According to EAM (force field), intermetallic CoNi6Cu in P4/mmm, No. 123 (uniaxial [001] strain of -1.6%) has an energy relative to the unstrained structure of 1.108 meV per atom and a uniaxial stress (tension positive) of -1.956 GPa. According to PBE, Pb3ZrTi2O9 (lead zirconium titanium oxide) in P4/mmm, No. 123 has a lattice parameter a of 4.064 angstrom, a length of lattice vector c of 12.06 angstrom, a crystallographic density Dx of 7.939 g/cc and an average distance from each atom to its closest neighbor of 2.151 angstrom.